First-principles data

Task: estimate the PBE result for VNbRu2N4 (Cm, no. 8) ((001)-plane biaxial strain: +2.4%, cell clamped out of plane).
Answer: average distance from each atom to its closest neighbor 2.070 Å, minimum first-shell coordination distance d_min of Ru 2.036 Å and maximum first-shell bond length around ruthenium 2.411 Å

Q: What does PBE give for TiSiC2 (P6_3mc, no. 186) (under +3.38% shear between [1-100] and [0001])?
A: The average distance from each atom to its closest neighbor is 1.922 Å, the minimum first-shell coordination distance d_min of C is 1.885 Å and the maximum first-shell bond length around carbon is 2.122 Å.

Task: estimate the PBEsol result for ordered HgS0.8Se0.2 (I-4m2, no. 119) (fixed Cd5S4Se cell).
Answer: average distance from each atom to its closest neighbor 2.539 Å and average nearest-neighbor distance at the 4-coordinate Hg site 2.549 Å

Q: What does PBEsol give for ZnGeN2 (R3m, no. 160) (uniaxial ε_[0001] = +2%, ε⊥ = 0)?
A: The average distance from each atom to its closest neighbor is 1.882 Å and the maximum first-shell bond length around nitrogen is 2.126 Å.

Q: What does PBE+D3(BJ) give for SnSSe (Imm2, no. 44) (fixed MoSSe cell)?
A: The average distance from each atom to its closest neighbor is 2.481 Å and the average nearest-neighbor distance at the 6-coordinate Sn site is 2.811 Å.

Q: What does PBE give for Nb3W3Zn4 (Amm2) (-3.6% biaxial strain in the (010) plane, other dimensions held)?
A: The average distance from each atom to its closest neighbor is 2.443 Å, the minimum first-shell coordination distance d_min of Nb is 2.482 Å and the maximum first-shell bond length around niobium is 2.928 Å.

Q: What does PBEsol give for CuPdLa2Sb4 (P-4m2, no. 115) (under +3% shear between [110] and [001])?
A: The average distance from each atom to its closest neighbor is 2.903 Å, the minimum first-shell coordination distance d_min of Pd is 2.660 Å and the maximum first-shell bond length around palladium is 2.671 Å.

Q: What does rev-vdW-DF2 give for Ge2SbAsTe5 (P3m1) (+1.5% biaxial strain in the (0001) plane, other dimensions held)?
A: The average distance from each atom to its closest neighbor is 2.981 Å, the minimum first-shell coordination distance d_min of As is 2.889 Å and the maximum first-shell bond length around arsenic is 3.074 Å.

Task: estimate the PBE result for a 2D sheet of TiWTe4.
Answer: average distance from each atom to its closest neighbor 2.754 Å, separation of the outermost nuclei along the surface normal 3.698 Å, unit cell dimension a 3.609 Å, cell parameter along the b axis 6.324 Å and average nearest-neighbor distance at the 6-coordinate Ti site 2.786 Å

Task: estimate the r²SCAN result for Ni4GeSi3 (Amm2) (+1.5% biaxial strain in the (001) plane, other dimensions held).
Answer: average distance from each atom to its closest neighbor 2.328 Å, minimum first-shell coordination distance d_min of Ni 2.317 Å and maximum first-shell bond length around nickel 3.011 Å

Q: What does PBEsol give for a 2D sheet of TaMoS4?
A: The average distance from each atom to its closest neighbor is 2.414 Å, the separation of the outermost nuclei along the surface normal is 3.112 Å, the unit cell dimension a is 3.232 Å, the cell parameter along the b axis is 5.608 Å and the average nearest-neighbor distance at the 6-coordinate Ta site is 2.440 Å.

Q: What does PBEsol give for Co3NiTi2 (Amm2) (on the lattice of Co3NiIn2)?
A: The average distance from each atom to its closest neighbor is 2.526 Å and the average nearest-neighbor distance at the 12-coordinate Ti site is 2.710 Å.

Q: What does PBEsol give for Pd2PtFe9 (P4/mmm, no. 123) ((001)-plane biaxial strain: +1%, cell clamped out of plane)?
A: The average distance from each atom to its closest neighbor is 2.614 Å, the minimum first-shell coordination distance d_min of Fe is 2.611 Å and the maximum first-shell bond length around iron is 2.631 Å.

Task: estimate the PBEsol result for ZrSi2 (Cmcm, no. 63) ((001)-plane biaxial strain: +1%, cell clamped out of plane).
Answer: average distance from each atom to its closest neighbor 2.578 Å, minimum first-shell coordination distance d_min of Si 2.415 Å and maximum first-shell bond length around silicon 2.982 Å

Task: estimate the LDA result for NbZrN2 (P3m1, no. 156) (under +1.5% shear between [1-100] and [0001]).
Answer: average distance from each atom to its closest neighbor 2.024 Å, minimum first-shell coordination distance d_min of N 1.978 Å and maximum first-shell bond length around nitrogen 2.120 Å

Task: estimate the PBE result for Pt2GeSi (P21/m) (on the lattice of Ni2GeSi).
Answer: average distance from each atom to its closest neighbor 2.364 Å and average nearest-neighbor distance at the 10-coordinate Pt site 2.546 Å

Task: estimate the PBE+D3(BJ) result for SiSSe (P3m1) (on the lattice of GeSSe).
Answer: average distance from each atom to its closest neighbor 2.423 Å and average nearest-neighbor distance at the 6-coordinate Si site 2.436 Å

Q: What does PBE give for a sheet of TiSnS4?
A: The average distance from each atom to its closest neighbor is 2.485 Å, the separation of the outermost nuclei along the surface normal is 2.904 Å, the unit cell dimension a is 3.550 Å, the cell parameter along the b axis is 6.301 Å and the average nearest-neighbor distance at the 6-coordinate Ti site is 2.469 Å.

Task: estimate the PBEsol result for PbSi5 (C2/m, no. 12) ((010)-plane biaxial strain: +3%, cell clamped out of plane).
Answer: average distance from each atom to its closest neighbor 2.433 Å, minimum first-shell coordination distance d_min of Pb 2.660 Å and maximum first-shell bond length around lead 2.720 Å

Task: estimate the PBEsol result for WHfO5 (Pmc2_1, no. 26) (fixed TiWO5 cell).
Answer: average distance from each atom to its closest neighbor 1.859 Å and average nearest-neighbor distance at the 5-coordinate Hf site 2.006 Å

Task: estimate the PBE+D3(BJ) result for AgAuO8Cl2 (R3m, no. 160) (fixed AuAgO8Br2 cell).
Answer: average distance from each atom to its closest neighbor 1.613 Å and average nearest-neighbor distance at the 4-coordinate Cl site 1.469 Å

Q: What does r²SCAN give for ordered Sn0.25Si0.75 (Pmn2_1, no. 31) (under +1.8% shear between [010] and [100])?
A: The average distance from each atom to its closest neighbor is 2.404 Å, the minimum first-shell coordination distance d_min of Si is 2.347 Å and the maximum first-shell bond length around silicon is 2.606 Å.

Q: What does PBEsol give for a 2D sheet of WTe2?
A: The average distance from each atom to its closest neighbor is 2.720 Å, the separation of the outermost nuclei along the surface normal is 3.633 Å, the unit cell dimension a is 3.506 Å and the average nearest-neighbor distance at the 6-coordinate W site is 2.720 Å.

Q: What does PBEsol give for K3TaNb2O9 (P4mm) (+3% shear strain between [110] and [001]) (remark: doubtful: the cells may differ in a second way, such as a distortion that only some of them made, so their differences needn't come from the stated change)?
A: The average distance from each atom to its closest neighbor is 2.087 Å, the minimum first-shell coordination distance d_min of O is 1.896 Å and the maximum first-shell bond length around oxygen is 2.135 Å.

Q: What does PBE give for HfZrTi2O8 (Pm) (+1.6% biaxial strain in the (001) plane, other dimensions held)?
A: The average distance from each atom to its closest neighbor is 1.918 Å, the minimum first-shell coordination distance d_min of Hf is 1.983 Å and the maximum first-shell bond length around hafnium is 2.085 Å.

Task: estimate the PBE result for TaW3 (P2/m, no. 10) (fixed W3Mo cell).
Answer: average distance from each atom to its closest neighbor 2.748 Å and average nearest-neighbor distance at the 8-coordinate Ta site 2.758 Å

Q: What does PBE give for Au4BaSb2 (R-3m, no. 166) (fixed BaAu4As2 cell)?
A: The average distance from each atom to its closest neighbor is 2.811 Å and the average nearest-neighbor distance at the 4-coordinate Sb site is 2.703 Å.

Task: estimate the LDA result for a 2D sheet of PdTa2S6 (biaxially strained in plane by +0.8%).
Answer: average distance from each atom to its closest neighbor 2.383 Å, separation of the outermost nuclei along the surface normal 3.616 Å, minimum first-shell coordination distance d_min of S 2.317 Å and maximum first-shell bond length around sulfur 2.578 Å

Task: estimate the PBE result for Al5InP6 (Cm, no. 8) (fixed GaAl5P6 cell).
Answer: average distance from each atom to its closest neighbor 2.363 Å and average nearest-neighbor distance at the 4-coordinate In site 2.502 Å

Q: What does PBEsol give for Nb3TaAsP3 (Cm, no. 8) ((001)-plane biaxial strain: +3%, cell clamped out of plane)?
A: The average distance from each atom to its closest neighbor is 2.566 Å, the minimum first-shell coordination distance d_min of Ta is 2.553 Å and the maximum first-shell bond length around tantalum is 2.647 Å.

Q: What does PBEsol give for InGa2N3 (P3m1) (+2.25% shear strain between [11-20] and [0001])?
A: The average distance from each atom to its closest neighbor is 1.982 Å, the minimum first-shell coordination distance d_min of N is 1.922 Å and the maximum first-shell bond length around nitrogen is 2.174 Å.

Task: estimate the r²SCAN result for TlSe-type InTlS2 (under +1.5% shear between [001] and [100]).
Answer: average distance from each atom to its closest neighbor 2.710 Å, minimum first-shell coordination distance d_min of S 2.497 Å and maximum first-shell bond length around sulfur 2.500 Å